DFT results

crystal & symmetry & case & theory & result \\
\hline
Ba₄Ca₂SnGeTe₈ & #12 & - & MACE-MPA-0 (machine-learned potential) & E_f -1.3 eV atom⁻¹ \\
Ba₅In₂Sn & #69 & point defect As_Sn, sublattice concentration 1/4 & GGA-PBEsol & density of electronic states g(E) within roughly 0.4 eV on either side of the Fermi level 1.033 states/eV per atom \\
Mo3Al2C & P4132 & - & PBEsol+DMFT & long-time d-shell moment in the paramagnet (maximum over sites) 0.159 Bohr magnetons; maximum instantaneous local moment of a d shell 1.755 Bohr magnetons; mass enhancement m*/m 1.139 \\
Cd4ZnS4Te & R3m & (11-20) surface, 4.1 Å film & HISS+SOC & calculated E_gap 3.4 eV \\